First-principles data

crystal; case; theory; remark; lower bound on the uptake rate on Ru(0001) relative to that on SiO₂ at 150 °C, as log10; upper bound on log10 of the uptake-rate ratio, Ru(0001) to SiO₂, at 150 °C
clean ruthenium (0001) versus OH-terminated amorphous SiO₂ (4.1 OH/nm²); "initial uptake of bis(acetylacetonato)dicarbonylruthenium after the inhibitor aniline (100 Pa; a full layer wherever it stays), precursor supplied at 10 Pa"; transition-state theory on r2SCAN+rVV10 (no better than guessing on published processes); "this method missed its lab check on sticking probabilities; first steps on ideal surfaces, not a film's selectivity; one patch of a glass that a learned potential made; the limits are for a further step that takes 1 s or no time; the slab has a lower form; this approach missed its lab check on selectivity; uptake on Ru(0001) may be too high; uptake on SiO2 is rough"; 5.9; 11.0